Calculated properties

compound	symmetry	functional	calculated VBM–CBM gap [eV]
CsRb3Tl2Br6	C2/m	r²SCAN+rVV10	4.0
NbCo$_{6}$Al$_{5}$	Cmmm	r²SCAN	0.0
Hg$_{2}$PaBr$_{4}$	C2/m	HSE	1.4
NiRh$_{4}$Si$_{2}$	R$\bar{3}$m	HSE	0.0
Na$_{3}$AuO	Pm$\bar{3}$m	HSE	1.8
C4H10Cl2NOP	P21/c	HSE	5.9
GeHF$_{5}$	Cc	HSE	7.9
MnBPO$_{4}$(OH)$_{2}$	P3$_{1}$21	HSE	5.9